{"formula": "TaNb3W4", "sg": "Pmmm", "xc": "r²SCAN", "B_0 [GPa]": 245}
{"formula": "TiTaC2", "sg": "R-3m", "xc": "r²SCAN", "⟨q_Bader⟩(Ti) [e]": 1.79, "⟨q_Bader⟩(Ta) [e]": 2.04, "⟨q_Bader⟩(C) [e]": -1.92}
{"formula": "CaMgP2Se6", "sg": "R3", "xc": "r²SCAN+rVV10", "cell volume per atom [Å3/atom]": 25.4}
{"formula": "PbCd2CoF8", "sg": "P2/m", "xc": "HSE", "computed E_g^dir [eV]": 4.64, "computed energy gap including spin-orbit interaction [eV]": 4.47}
{"formula": "BaRhCuZn", "sg": "R3m", "xc": "r²SCAN", "formation energy from the elements [eV atom⁻¹]": -0.29}
{"formula": "K2Pa2NpSe6", "sg": "C2/m", "xc": "r²SCAN+rVV10", "electron density-of-states effective mass [m0]": 1.7, "conduction-band effective DOS at room temperature [cm^-3]": 5.5e+19, "spacing of the two lowest conduction bands in the spin channel of the CBM [eV]": 0.11, "hole effective mass m_h* [m0]": 13, "density-of-states mass m_d* for holes [m0]": 12, "N_V (300 K) [cm^-3]": 1e+21}
{"formula": "Y6O5F8", "sg": "P1", "xc": "r²SCAN shifted to the HSE06 gap", "refractive index along the a axis at 589 nm": 1.72, "589 nm refractive index for polarization 7° off the c-axis": 1.75, "RI (λ = 589 nm, close to the ac-plane normal)": 1.76}
{"formula": "Cs3PO3F2", "sg": "Fmm2", "xc": "r²SCAN shifted to the HSE06 gap", "refractive index along the a axis at 589 nm": 1.59, "b-axis refractive index at 589 nm": 1.59, "refractive index along the c axis at 589 nm": 1.58}
{"formula": "Na4Dy3ErSe8", "sg": "R-3m", "xc": "r²SCAN+rVV10", "in-plane (ab) hole effective mass [m0]": 0.54, "m_h* (∥ c) [m0]": 2.8}
{"formula": "K2NaRhH6", "sg": "P-3m1", "xc": "r²SCAN", "magnitude of e²qQ/h at the H site [MHz]": 0.067, "highest NQR transition frequency for H [MHz]": 0.053}
{"formula": "C26H28Cl2CuN4Se4", "sg": "P-1", "xc": "r²SCAN+rVV10", "E_above_hull [meV per atom]": 229, "cohesive energy per atom [eV atom⁻¹]": 4.68, "volumetric mass density [g cm⁻³]": 2.01}
{"formula": "Ca2Pd3ZnGe4", "sg": "P-4m2", "xc": "r²SCAN", "spectral reflectance R(λ) at 450 nm [%]": 38, "spectral reflectance R(λ) at 550 nm [%]": 60, "spectral reflectance R(λ) at 633 nm [%]": 68, "spectral reflectance R(λ) at 650 nm [%]": 69}
{"formula": "InTi4Se8", "sg": "F-43m", "xc": "r²SCAN + SOC", "magnetocrystalline anisotropy coefficient [MJ/m³]": -0.0003, "magnetic anisotropy ΔE [meV per magnetic atom]": -0.0002}
{"formula": "BaSr2GaO4F", "sg": "I4/mcm", "xc": "r²SCAN shifted to the HSE06 gap", "refractive index extrapolated to infinite wavelength": 1.82, "optical permittivity ε_opt": 3.30, "n(589 nm)": 1.84, "birefringence in the long-wavelength limit": 0.005, "birefringence (λ = 589 nm)": 0.005, "reciprocal dispersive power": 48}
{"formula": "RbK2Bi", "sg": "P-6m2", "xc": "r²SCAN+rVV10", "number of electrons in occupied 4p states per Rb atom": 6.0, "DOS-weighted average of E − E_VBM over occupied Rb 4p states [eV]": -12.20, "number of electrons in occupied 3p states per K atom": 6.0, "DOS-weighted average of E − E_VBM over occupied K 3p states [eV]": -14.94, "number of electrons in occupied 6s states per Bi atom": 1.8, "DOS-weighted average of E − E_VBM over occupied Bi 6s states [eV]": -8.99}
{"formula": "Ag2HgIBr3", "sg": "Cm", "xc": "HSE", "computed E_g^dir [eV]": 1.84, "computed energy gap including spin-orbit interaction [eV]": 1.73, "computed E_g^dir (with SOC) [eV]": 1.73}
{"formula": "FeNiPt2", "sg": "P4/mmm", "xc": "r²SCAN", "Fe 3d partial density of states at the Fermi level per eV per Fe atom": 0.66, "Ni 3d partial density of states at the Fermi level per eV per Ni atom": 1.89, "Pt 5d partial density of states at the Fermi level per eV per Pt atom": 0.48}
{"formula": "Hf3Mn2Al", "sg": "P4/mmm", "xc": "r²SCAN", "small-sphere absorption in water over the 400–700 nm range [μm²/μm³]": 7.7, "small-sphere absorption in water over the 700–1350 nm range [μm²/μm³]": 3.4}
{"formula": "Tl2IrF6", "sg": "I4/mmm", "xc": "r²SCAN", "formation energy from the elements [eV atom⁻¹]": -1.89}
{"formula": "BaAg2SnTe4", "sg": "I222", "xc": "r²SCAN+rVV10", "V_zz(Ag) [×10²¹ V/m²]": -13.3, "EFG asymmetry (Ag)": 0.26, "V_zz(Ba) [×10²¹ V/m²]": -1.62, "EFG asymmetry (Ba)": 0.45, "magnitude of e²qQ/h at the Ba site [MHz]": 9.24, "highest NQR transition frequency for Ba [MHz]": 4.77}
{"formula": "LaPtCuGe2", "sg": "I-4m2", "xc": "r²SCAN", "imaginary part of the interband dielectric function at 3 eV": 11, "imaginary part of the interband dielectric function at 5 eV": 8.9}
{"formula": "TlPdI2Br6", "sg": "P1", "xc": "r²SCAN+rVV10", "largest on-site spin moment (sphere-integrated) [Bohr magnetons]": 0.38}
{"formula": "BaRh2GaSn", "sg": "I4mm", "xc": "r²SCAN", "density of states at the Fermi energy [per eV per atom]": 0.38}
{"formula": "Ba3RhAg", "sg": "P21/m", "xc": "r²SCAN", "small-sphere absorption in water over the 400–700 nm range [μm²/μm³]": 23, "small-sphere absorption in water over the 700–1350 nm range [μm²/μm³]": 9.4}